Calculations on a Ga atom (bonded to 4 O; 2.71 Å from the defect) at an O vacancy (charge +2; the missing O was bonded to 3 Ga; nearest metals Ga at 1.7 Å, Ga at 2.4 Å, Ga at 2.7 Å, Ga at 2.9 Å and Ga at 3.2 Å) in amorphous gallium-zinc oxide (5:1 Ga:Zn) with r2SCAN (remark: not checked against measurements; a learned potential made the glass; without the cell's charged background, about 0.2 eV higher per unit of positive charge; with the core hole its sign may differ) yield an initial-state Ga 1s core-level binding energy shift relative to the Ga average in the defect-free film of 0.14 eV and an initial-state contribution to the Ga 1s binding energy shift, referenced to the same atom with no defect present of 0.29 eV.
Calculations on Cr randomly substituted for Mo in Mo [Im-3m] (concentration of 6.0 per 100 lattice sites, magnetic moments initialized parallel, no lattice vibrations, isotropic average) with PBEsol + Kubo-Greenwood (remark: the extrapolation to zero broadening is over 20% unsure) yield a spin-up residual resistivity (spin parallel to the initial moments) of 2.1 μΩ-cm and a ρ_0↓ (↓ = spin antiparallel to the starting moments) of 2.1 μΩ-cm.
Calculations on the Nb(Sn)-Zn(Sn) complex in rutile SnO2 (lowest-energy structure taken separately for each charge) with HSEsol (remark: the supercell may bias an open shell's anisotropy; not checked against measurements) yield a dΔE_f/dε for (001) in-plane biaxial strain (positive in tension), q = +1, ε_F = 0 at the VBM of -24 meV/%, a dE_f/dε for uniaxial stress ∥ [100] (ε > 0 in tension, q = +1, E_F = E_VBM, min. over orientations) of -11 meV/% and a maximum strain derivative of the defect formation energy over orientations, uniaxial tension along [100], charge state +1, Fermi level at the VBM of 1 meV/%.
With BEEF-vdW on rev-vdW-DF2 geometries, we obtain for an ordered monolayer of the thiol C11H22S (R-SH → RS* + ½ H2, R = undec-10-enyl) on clean Cu(100) (remark: not checked against measurements; without the metal adatoms that real thiolates bind; a small difference, which magnifies errors) an incremental reaction energy per added molecule (3.94 → 4.51 nm⁻², negative if exothermic) of -1.9 eV and an incremental reaction energy per added molecule (4.51 → 5.26 nm⁻², negative if exothermic) of -0.6 eV.
Calculations on gaseous CoCp(thf) (name: (cyclopentadienyl)(tetrahydrofuran)cobalt) with ωB97X-D3(BJ) yield a net atomic charge of cobalt in the Hirshfeld scheme of 0.06 e, a Hirshfeld fragment charge of Cp of -0.31 e, a q_Hirshfeld(thf) of 0.26 e, a Hirshfeld spin density on Co of 1.85, a Hirshfeld spin density on the cyclopentadienyl ligand of 0.10 and a Hirshfeld spin population on the tetrahydrofuran ligand of 0.04.
Calculations on the Li(Zn)-Vac(Zn) complex in zinc-blende ZnSe (charge -1, Cs symmetry, local vibrational mode: the 2nd highest of 2) with r2SCAN yield a harmonic frequency shift on replacing the defect's ⁷Li with ⁶Li of 27.2 1/cm.
Calculations on an O atom (bonded to 1 In and 2 Ga; 3.72 Å from the defect) at an O vacancy (charge +2; the missing O was bonded to 1 In and 2 Ga; nearest metals Ga at 2.2 Å, Ga at 2.3 Å, In at 2.5 Å, Ga at 2.8 Å and Ga at 3.6 Å) in amorphous indium-gallium oxide (1:1 In:Ga) with LAK on r2SCAN geometries (remark: such values missed their lab check; a learned potential made the glass) yield an electric quadrupole coupling constant C_Q of the O-17 nucleus of 4.12 MHz.
Calculations on Al on Ti's site next to F on O's site in tetragonal SrTiO3 [I4/mcm] (charge +1, spin 1/2, on the O site with 4 Sr and 2 Ti at a mean 2.49 Å, about C1 symmetry, nucleus: Sr with 11 O at 2.68 to 2.82 Å and 1 F at 2.94 Å, 2.72 Å from the atom with the most spin) with DD-PBE0 on HSE06 geometries (remark: some of the distortion may be the host's own) yield a spin-up minus spin-down electron count in the atom's Voronoi cell of -0.004 electrons.
Calculations on the product complex of the gas-phase silylation Sc(Me-amd)3 + SiH4 → Sc(Me-amd)2(SiH3) + HMe-amd (singlet; HMe-amd: N,N'-dimethylacetamidine, Me-amd: N,N'-dimethylacetamidinate) with ωB97M-V//ωB97X-D3(BJ) (remark: not checked against measurements) yield a 298 K enthalpy referenced to the isolated reactants of 61.4 kJ/mol.
With DD-RSH-CAM, we obtain for the point defect Ta(i) in cristobalite-like GeSe2 [I-42d] (remark: a lower state may be missing; a further charge may be stable; this method missed its lab check) a most positive stable charge state of 3 e.
Calculations on the second transition state in the aqueous cleavage of the In-P bond of In(OH)2(H2O)-PH2 (a cluster model of InP) by OH⁻ (4 further explicit waters, etchant at 1 mol/L, hydrolysis; at this point: H transfer) with ωB97M-V/SMD//B3LYP-D4 yield a Wiberg index of the scissile In–P bond to the leaving group of 0.03, an IAO-derived charge of the indium center of 1.56 e and a net atomic charge of the leaving P from IAO population analysis of -0.45 e.
Calculations on the C(i)-H(i) complex in diamond (C) (charge 0, Cs symmetry, local vibrational mode: the 2nd highest of 7, shared by the defect's C and H) with r2SCAN yield a harmonic vibrational wavenumber of 1882 1/cm, a wavenumber ν̃ in the harmonic approximation for ²H on the defect's H site of 1867 1/cm, an ω_harm (¹²C → ¹³C at the defect's C) of 1863 1/cm and a harmonic LVM frequency ω with ¹³C instead of ¹²C at one neighbour 1.31 Å from the defect C atom of 1854 1/cm.
With rev-vdW-DF2, we obtain for Ru(chd)(CO)3 adsorbed on Ru(10-15) precovered with 5.9 O per nm² (1.69 nm² cell, chd: 1,3-cyclohexadiene) (remark: a ligand is bound by another atom than usual; the layer rearranges into a higher form than its reference, and a lower one may exist; an adsorbed state may be short-lived; the search may have missed a lower arrangement of the layer) a net atoms-in-molecules (AIM) charge of the adsorbate of -0.62 e, an adsorption-induced work function change of -0.83 eV and an ω_max of the adsorbate (harmonic) of 3106 1/cm.
Calculations on vacancy-assisted tin migration in NbB2 [P6/mmm] (Nb-site substitutional–vacancy pair, vacancy also on the Nb site) with optB86b-vdW on r2SCAN geometries (remark: not checked against measurements) yield a solute–vacancy binding enthalpy at 0 K (positive when the pair is bound) of 0.40 eV.
Calculations on oxygen vacancy in amorphous mixed In–Ga oxide, metal ratio In:Ga = 1:2 (simulation cell of 180 atoms, sample ID 2) with r2SCAN + transition-state theory (remark: a learned potential made the glass; not checked against measurements; corrected for the glass's own relaxation) yield a log10 D_0 (cm²/s), q = +2, 100–400 °C of -1.0.
With r2SCAN + harmonic transition-state theory, we obtain for migration of the boron interstitial in Mo3Al [Pm-3n] (remark: not checked against measurements; most of the impurity would be trapped at vacancies, so a measured diffusivity would be lower) a log10 diffusivity (m²/s, T = 100 °C) of -14.5, a log10 diffusivity (m²/s, T = 400 °C) of -11.0, a log10 diffusivity (m²/s, T = 800 °C) of -9.4, an Arrhenius activation energy E_a of diffusion at 400 °C of 0.57 eV and a log10 of the diffusion pre-exponential factor D_0 (m²/s) at 400 °C of -6.8.
With PBE0-D3(BJ)//ωB97X-D3(BJ), we obtain for the reactant complex of the gas-phase ligand exchange Ru(MeCp)2 + Al(CH3)3 → Ru(MeCp)(CH3) + Al(MeCp)(CH3)2 (spin singlet) (remark: not checked against measurements) a 298 K enthalpy referenced to the isolated reactants of -25.1 kJ/mol.
Calculations on a short-circuited Au(001)/PbZr0.5Ti0.5O3(001)/Au(001) capacitor with a tetragonal P4mm film (17 cation planes thick, ending in (Zr,Ti)O2, ordered alloy, fcc Au strained to fit the film, abrupt single-domain model, planes counted from the interface that the polarization points away from) with r2SCAN+rVV10 (remark: not checked against measurements) yield an out-of-plane polar displacement of cations relative to anions in cation layer 13 of 0.32 Å, an out-of-plane polar displacement of cations relative to anions in cation layer 14 of 0.41 Å, an out-of-plane polar displacement of cations relative to anions in cation layer 15 of 0.32 Å, an out-of-plane polar displacement of cations relative to anions in cation layer 16 of 0.35 Å and an out-of-plane polar displacement of cations relative to anions in cation layer 17 of 0.41 Å.
With ωB97M-V/SMD//B3LYP-D4, we obtain for Zn(OH)(H2O)2–SH + H2O (aqueous Zn–S cleavage, ZnS cluster model) (neat H₂O, hydrolytic route, 3 added explicit H₂O) (remark: this method missed its lab check; includes the metal's uptake of water; the metal may hold too few waters) a reactant-complex free energy at 25 °C, referenced to the free reactants of -7.1 kJ/mol, a ΔG‡ relative to separated reactants (Zn-O forming, Zn-S breaking, 25 °C) of 55.5 kJ/mol and a relative free energy of the product complex (PC) at 25 °C, with the sum of the isolated reactants set to zero of 47.6 kJ/mol.
Calculations on a C atom (in C3NiO3; bonded to O and Ni; one of 3 alike) of the adsorbed product of the step Ni(CO)4 → Ni(CO)3* + CO on β-Si3N4(0001) with 6.0 NH2 and 6.0 NH per nm² (coverage 0.67 per nm²) with r2SCAN on r2SCAN+rVV10 geometries (remark: the product may have lower forms; less sure, as electrons probably drifted into a level that the hole pulls down) yield a C Bader charge (core-hole state, incl. hole charge) of 0.45 e and a core-hole-induced increase in the adsorbate's Bader electron count (overestimates CT) of 0.20.
Calculations on an O atom (bonded to 2 In and 2 Zn; 3.15 Å from the defect) at an O vacancy (charge 0; the missing O was bonded to 3 In and 1 Zn; nearest metals In at 1.8 Å, In at 2.0 Å, Zn at 2.5 Å, In at 2.7 Å and In at 3.5 Å) in amorphous indium-zinc oxide (1:3 In:Zn) with HSE06 on r2SCAN geometries (remark: such values missed their lab check; a learned potential made the glass; it may ionize in a larger cell) yield an electric quadrupole coupling constant C_Q of the O-17 nucleus of 2.68 MHz.
With r2SCAN-D4/SMD//B3LYP-D4, we obtain for Si-Si bond cleavage in Si(SiH3)2(OH)-SiH3 (a cluster model of silicon) by OH⁻ in aqueous solution (with 6 extra explicit water molecules and 1 M etchant, via an associative route) (remark: this method missed its lab check; the change with temperature is unreliable) a decadic logarithm of the Eyring–Polanyi rate per bond in s⁻¹ at 80 °C with etchant at 1 mol dm⁻³ of 4.3.
With RPBE on r2SCAN geometries, we obtain for the point defect Mo(V) in V2N [P-31m] (remark: not checked against measurements) a Mo impurity formation energy, referenced to bulk Mo and bulk V of 1.06 eV.
With LAK ΔSCF on r2SCAN geometries, we obtain for an O atom (neighbours Ga at 1.90 Å (which has 5 O), Zn at 1.97 Å (4 O), In at 2.19 Å (6 O), In at 2.23 Å (6 O)) in amorphous multicomponent oxide with In, Ga and Zn cations in a mole ratio of 3:2:1 (defect-free, melt-quenched sample 8) (remark: not checked against measurements; a learned potential made the glass) an O 1s BE shift vs. mean O BE of the defect-free film of 0.36 eV.
Calculations on the reaction B-O + H2S → B-SH + H-O of one molecule with one B-O bond in borophosphosilicate glass (BPSG) with 3 B and 2 P atoms per 14 Si atoms (Si28B6P4O75 cell) (at one 1.36 Å bond picked for a low product, with the attacked B bonded to 3 O, and the leaving O to 1 B and 1 Si at an angle of 149° to the bond, before the molecule comes) with r2SCAN+rVV10 (remark: the glass is a bond-switching model) yield a net charge on the attacked B by Bader partitioning of 2.44 e and a Bader effective charge of the departing O atom of -1.63 e.
Calculations on vacancy-assisted iridium migration in Ru2Al3 [I4/mmm] (Al-site substitutional–vacancy pair, vacancy also on the Al site) with optB86b-vdW on r2SCAN geometries (remark: the same calculation in r2SCAN missed its lab check; an upper bound) yield a Q at fixed vacancy concentration of 0.56 eV.
With r2SCAN, we obtain for an O atom (bonded to 3 In and 1 Ga; 3.28 Å from the defect) at interstitial H (charge -1; as a hydroxyl; nearest metals In at 2.1 Å, In at 2.4 Å, In at 2.4 Å, In at 2.7 Å and In at 2.8 Å) in amorphous indium-gallium oxide (2:1 In:Ga) (remark: not checked against measurements; a learned potential made the glass; the structure isn't a minimum in HSE06; it may ionize in a larger cell; metals trap two of the electrons, and in HSE06 such forms are almost never as stable as charge +1; without the cell's charged background, about 0.2 eV higher per unit of positive charge; with the core hole its sign may differ) an initial-state O 1s core-level binding energy shift relative to the O average in the defect-free film of -0.39 eV and an initial-state contribution to the O 1s binding energy shift, referenced to the same atom with no defect present of -0.10 eV.
With PW6B95-D3(BJ)//ωB97X-D3(BJ), we obtain for gas-phase HF activation by RhCl(CO)2 through oxidative addition to yield RhHClF(CO)2 (remark: the same calculation in ωB97M-V missed its lab check on transition metals' reaction enthalpies) a ΔH_rxn at 298 K of 34.9 kJ/mol.
With r2SCAN+rVV10, we obtain for the reaction O-Al(OiPr)2* + H2O → O-Al(OH)(OiPr)* + iPrOH (co-reactant's ligand exchange; following O-H* + Al(OiPr)3 → O-Al(OiPr)2* + iPrOH; the grafted Al is bonded to one O and one OH of the surface) on SiO2(101) (α-cristobalite, 4.9 single silanols/nm²) (in-plane supercell area of 1.63 nm²) (remark: charges from the smooth valence density) a Bader partial charge q of the Al reaction center in the transition state of 2.48 e.
Calculations on the point defect Co(i) in rutile GeO2 [P4_2/mnm] (at the chemical-potential limit giving the lowest formation energy, Δμ(Co) = 0 eV (elemental reference)) with r2SCAN with HSE06 band edges (remark: a lower state may be missing; an unsure finite-size correction; not checked against measurements) yield a defect formation energy at the valence band maximum (q = +3) of -3.54 eV.
Calculations on an In atom (bonded to 5 O at 2.10 to 2.12 Å) in amorphous multicomponent oxide with In, Ga and Zn cations in a mole ratio of 1:4:1 (defect-free, melt-quenched sample 6) with r2SCAN (remark: such values missed their lab check, which had only other elements; a learned potential made the glass) yield an indium-115 quadrupolar coupling C_Q of 142 MHz and an EFG tensor asymmetry of 0.75.
With DD-RSH-CAM, we obtain for the point defect Pt(Zr) in HfZrO4 [P-1] (ordered alloy) a nearest-neighbour Pt–O distance, charge state +2 of 1.95 Å, an off-center displacement of Pt (charge state +2) of 0.31 Å, a nearest-neighbour Pt–O distance, charge state +1 of 1.95 Å, an off-center displacement of Pt (charge state +1) of 0.34 Å, a nearest-neighbour Pt–O distance, charge state 0 of 1.94 Å and an off-center displacement of Pt (charge state 0) of 0.30 Å.